DFT results

## HF attack on a SiH(SiH₃)₂-GeH₃ cluster representing SiGe with Si–Ge bond rupture in aqueous medium, 3 added explicit waters, c(etchant) = 1 mol/L, along the associative path
ωB97M-V/C-PCM//B3LYP-D4 results
remark: this method missed its lab check
G(reactant complex) − G(separated reactants) at 25 °C: 44.5 kJ mol⁻¹
Gibbs free energy of the first intermediate (adduct) relative to the separated reactants at 25 °C: 92.3 kJ mol⁻¹
ΔG of the second intermediate vs. separated reactants (bond broken, new group bound to the center, 25 °C): 123.6 kJ mol⁻¹
free energy of the product complex with respect to the isolated reactants at 25 °C: -26.7 kJ mol⁻¹

## single Ir atom on freestanding 1T-HfSe₂ monolayer with one Se vacancy in the top Se layer
rev-vdW-DF2 on r²SCAN+rVV10 geometries results
remark: the same calculation in r2SCAN+rVV10 missed its lab check
binding strength at the deepest site, measured from the isolated atom (positive if bound): 7.49 eV
energy at the most stable site relative to an adatom on the pristine sheet: -2.11 eV

## the gas-phase dissociative ionization e⁻ + SnClI → SnI⁺ + Cl + 2 e⁻
r²SCAN-D4//ωB97X-D3(BJ) results
remark: not checked against measurements
0 K thermochemical threshold energy: 10.92 eV

## β-Si₃N₄(0001) (6.0 OH/nm², 6.0 NH/nm²), ordered monolayer of the silanetriol C12H12O3Si (O-H* + R-Si(OH)3 → O-Si(OH)2R* + H2O, R = biphenyl-4-yl), 4 molecules/nm², 2 per cell
rev-vdW-DF2 results
remark: this kind of calculation missed its lab check; the silanes aren't cross-linked
height of the monolayer's topmost atom above that of the uncoated surface, excluding hydrogen atoms: 9.7 Å

## gaseous VH4, name: vanadium tetrahydride
binary-encounter-Bethe (BEB) theory on Hartree-Fock orbitals with an ωB97M-V threshold results
remark: not checked against measurements; Hartree-Fock's electronic state may differ from DFT's
σ_ion (total, electron impact, 10 eV): 0.0372 Å²
σ_ion (total, electron impact, 12 eV): 0.181 Å²
σ_ion (total, electron impact, 15 eV): 0.920 Å²
σ_ion (total, electron impact, 20 eV): 2.40 Å²
σ_ion (total, electron impact, 30 eV): 4.16 Å²
σ_ion (total, electron impact, 50 eV): 5.30 Å²

## low-density a-InGaZnO₄ (ρ = 5.24 g/cm³), Zn atom (bonded to 4 O at 1.98 to 2.09 Å), pristine structure from quench run 2
r²SCAN with semicore states results
remark: such values missed their lab check; a learned potential made the glass
C_Q (e²qQ/h) of ⁶⁷Zn: 19.3 MHz

## third transition state in the aqueous cleavage of the Ta-O bond of TaO(OH)2-OTaO(OH)2 (a cluster model of Ta2O5) by H2O2 (keeping its O-O bond), 3 further explicit waters, etchant at 1 mol/L, a path on which the metal first binds the new group; at this point: Ta-O forms and H transfer
B3LYP-D4/C-PCM results
Ta–O(leaving group) distance: 1.897 Å
imaginary-mode frequency ν_i (magnitude): 72 cm^-1
length of the forming Ta–O bond: 2.315 Å
∠(forming bond, bond to LG): 86 degrees

## ZnO in the wurtzite structure, (0001)-oriented film, +1% biaxial strain
r²SCAN results
remark: not checked against measurements
longitudinal bulk acoustic wave velocity along the c axis, open circuit: 6.28 km/s

## Re at the Cu(111)/β-Si₃N₄(0001) coincidence interface, areal solute density 1/0.50 nm⁻², commensurate 9:1 surface cells, θ = 0°, ε(Si₃N₄) = -0.3%, -0.3%
r²SCAN results
remark: not checked against measurements; an idealized interface, with no sites tried inside the Si3N4
E_seg at the most favorable segregation site, relative to a substitutional site in bulk Cu (negative if bound): -0.49 eV

## wurtzite ZnO doped with 16.7% Mg on the cation sites, (0001) thin film, in-plane biaxial strain +3%, one Zn₄₀Mg₈O₄₈ quasirandom supercell, homogeneous ferroelectric switching along the path through the planar h-BN-like configuration
r²SCAN+rVV10 results
remark: this method missed its lab check; real films switch at far lower fields
E_c,int from the path's maximum slope, forward direction: 12.0 MV/cm
E_c (intrinsic, max. path slope, backward): 12.0 MV/cm

## otherwise H-covered Ge(001)-2×1, with its top layer of Si, band of the Si-H stretch of SiH bonded to Cl and two Ge (one mode per cell) at the reacting site before the step Cl* + H* → HCl(g) (with both atoms from the first of two neighbouring top atoms that aren't dimerised (SiH-Cl and SiH-H); each site atom also has an outer H), supercell cross-section 2.6 nm²
rev-vdW-DF2 results
remark: not checked against measurements
integrated IR absorption intensity per cell, polarised along the surface normal: 0.2 km/mol

## the aqueous cleavage of the Si-H bond of Si(SiH3)2(OH)-H (a cluster model of silicon) by water, 3 further explicit waters, in pure water, associative path
LC-ωPBE-D3(BJ)/SMD//B3LYP-D4 results
remark: this method missed its lab check; the change with temperature is unreliable
log10(k_Eyring/s⁻¹) per bond at 80 °C in pure water: -3.3
log10(k_Eyring/s⁻¹) per bond at 160 °C in pure water: -1.9

## gas-phase reaction LuEt3 → LuHEt2 + C2H4
CCSD(T)//PBE0-D3(BJ) results
remark: not checked against measurements
reaction enthalpy at 298 K: 113.2 kJ mol⁻¹

## product-side complex on the gas-phase ligand-exchange pathway from In(CH₃)₃ + BH₃ to InH(CH₃)₂ + BH₂CH₃, spin multiplicity 1
ωB97X-D3(BJ) results
In-C bond length (bond that breaks during the reaction): 3.55 Å
Mayer bond order of the reaction's scissile In–C bond: 0.00
B-H bond length (bond that breaks during the reaction): 1.30 Å
Mayer bond order of the reaction's scissile B–H bond: 0.63
In-H internuclear distance for the bond formed in going from reactants to products: 1.97 Å
In-H Mayer bond order (bond formed by the reaction): 0.32

## the reaction Ti(CH3)2(Cp)* → Ti(CH3)(Cp)* + CH3* on N/Ti-terminated TiN(100)
RPBE//rev-vdW-DF2 results
remark: this method puts whole depositions too far uphill
reaction energy relative to isolated adsorbed species, without coadsorbate interactions: 0.40 eV

## short-circuited capacitor of tetragonal P4mm BaTiO₃(001) with Ru-terminated RuAl(001) electrodes, ferroelectric thickness 17 cation layers, BaO terminal planes, CsCl-structure RuAl contacts strained to match the film, ideally abrupt interfaces, one domain
RPBE on r²SCAN+rVV10 geometries results
remark: the same calculation in r2SCAN+rVV10 missed its lab check; the electrode is strained by up to 5.9%; carriers spilled into the film in r2SCAN+rVV10, so barriers and fields reflect a pinned band edge, not the interface; includes any change in the interface's bonding
change in the interfacial barrier E_C − E_F on ferroelectric switching (P away from minus toward the electrode): 0.19 eV

## monoclinic (P21/c) HfO2 with Y on 3.12% of the cation sites and Nb on 3.12% of the cation sites, stress-free, one quasi-random Hf30YNbO64 cell
GGA-PBEsol results
remark: not checked against measurements
average high-frequency dielectric constant ε_∞: 5.00

## amorphous SiO2 with 4.1 OH per nm², reaction O-H* + Si(nBu)(OH)3 → O-Si(nBu)(OH)2* + H2O (Si(nBu)(OH)3 = butyltrihydroxysilane), 1.45 nm² cell, gas at 10 Pa
transition-state theory on HSE06-D3(BJ)//r²SCAN+rVV10 results
remark: r2SCAN+rVV10 missed its lab check on sticking probabilities; one patch of a glass that a learned potential made; the slab has a lower form; with estimated vibrations
base-10 logarithm of the unimolecular rate constant from the adsorbed state in s⁻¹ at 250 °C: 0.2

## ZnCl₂(C₂H₄)⁻(g) → ZnCl₂⁻(g) + C₂H₄(g)
ωB97M-V//ωB97X-D3(BJ) results
remark: not checked against measurements
dissociation energy (T = 0 K): 0.48 eV

## (101̄4)-oriented CoCl₂ surface, reaction Co(hfac)2* → Co vacancy + Co(hfac)2(g) at a top Co atom (originally bonded to 5 Cl), 1.49 nm^2 surface supercell
rev-vdW-DF2//r²SCAN+rVV10 results
remark: not checked against measurements; another spin state is close in energy; crowded by its periodic images
energy required for desorption of the etch product: 0.85 eV

## ferroelectric orthorhombic (Pca2_1) HfO₂ with 3.12% uncompensated oxygen vacancies (per O site), unclamped Hf₃₂O₆₂ supercell, homogeneous polarization inversion via centrosymmetric Pbcm, O shifting across the cation planes
r²SCAN+rVV10 results
transition-state cell volume normalized per cation site: 31.91 Å^3
calculated bandgap energy (at the transition state): 2.07 eV

## wurtzite gallium(III) nitride, native N interstitial (Nᵢ), overall spin moment 2 μB when the defect charge is +1, 1 μB when it is 0
DD-r²SCAN + one-dimensional multiphonon theory with HSE06 coupling results
remark: from an extrapolated curve; depends on where the coupling is taken; such values missed their lab check badly, and real capture can be far faster
direct multiphonon-emission cross section for valence-band hole capture at 300 K, q = 0: 1e-19 cm²

## wurtzite AlN with 4.17% Li and 4.17% Ta on the cation sublattice, zero external stress, random alloy modelled by one Al₄₄Li₂Ta₂N₄₈ SQS, no domain walls
r²SCAN results
remark: not checked against measurements
second-order elastic constant C11: 372 GPa
second-order elastic constant C12: 134 GPa
second-order elastic constant C13: 107 GPa
second-order elastic constant C33: 329 GPa
second-order elastic constant C44: 114 GPa

## gaseous RuOBr, name: bromooxoruthenium
ωB97M-V//ωB97X-D3(BJ) results
remark: not checked against measurements; a ground state's spin is unsure
adiabatic ionisation potential (AIP): 8.99 eV
vertical EA: 2.16 eV
adiabatic electron affinity (AEA): 2.58 eV